Compound	Space group	Case	Functional	Remark	Result
Cd3MgTe4	#215	interstitial H	r2SCAN+rVV10, against HSE06's band edges	-	donor ionisation energy (EC − ED) 0.86 eV; acceptor ionization energy ΔEA from the valence band edge 1.14 eV; ionization energy of the deepest defect level, measured from the nearer band edge 0.86 eV; H⁺ interstitial formation energy at the valence band edge 1.07 eV
Al7Co8	#139	-	r2SCAN	-	bulk modulus B 179 GPa
Sn5BiSe6	#38	-	rev-vdW-DF2	-	atomic volume 27 Å³ per atom
Ag4TeO5	C2/c	-	r2SCAN+rVV10	with most of the surface rearranged	flatness of the equilibrium crystal shape 1.21; area fraction of the dominant facet family in the Wulff shape 25 %; area-averaged γ of the equilibrium crystal shape (ECS) 0.84 J m⁻²
CuPrGe3	#65	(1 3 1)-oriented surface	learned potential, on a structure that it relaxed and DFT didn't	-	MLIP adsorption energy of H (MLIP-relaxed structure, no DFT relaxation) 0.08 eV; MLIP adsorption energy of S (MLIP-relaxed structure, no DFT relaxation) -1.59 eV; ΔE_H* − ΔE_S* (ML potential, geometry relaxed by the same potential and not by DFT) 1.67 eV
PdSr	#225	-	r2SCAN+rVV10	-	atomic volume 29 Å³ per atom
Au4Ge3P5	#1	-	r2SCAN	-	G 42 GPa; Young's modulus E 109 GPa
Pt3B	#8	-	r2SCAN	-	crystallographic density Dx 18.21 g/cc; cohesive energy (E_coh) 6.03 eV atom⁻¹; density of states at the Fermi energy 0.346 per eV per atom
Ba2RbPCl2	#164	(0001)-oriented surface	r2SCAN+rVV10	-	IE (semilocal DFT) 0.79 eV; CBM depth below vacuum (semi-local functional) -0.81 eV
NbTi2Ga3Ba3O14	#150	-	PBEsol	-	G 38 GPa; Young's modulus E 99 GPa
KAl7Si2F30	R-3m	-	r2SCAN	-	area-averaged γ of the equilibrium crystal shape (ECS) 0.33 J m⁻²; area fraction of the dominant facet family in the Wulff shape 63 %; flatness of the equilibrium crystal shape 3.03; equilibrium crystal shape (ECS) elongation 1; equilibrium morphology sphericity 0.72; energy of formation of a 5 nm nanocrystal -3.645 eV atom⁻¹
CuSrLi	#12	-	r2SCAN	-	atomic volume 27 Å³ per atom
W4In6Se17	#143	(0001)-oriented surface	r2SCAN+rVV10	-	surface energy 0.1 J m⁻²
CuGe2N3	Cmc21	-	r2SCAN	-	atomic volume 11 Å³ per atom
Ac5OsS4	I4/m	-	r2SCAN	-	maximum local magnetic moment 0.09 Bohr magnetons; μ_0M_s 0.07 T; spin polarization ratio at the Fermi energy (absolute value) 2 %
Rb31BaAcTi7O32	P1	-	r2SCANh	-	E_form -2.2 eV atom⁻¹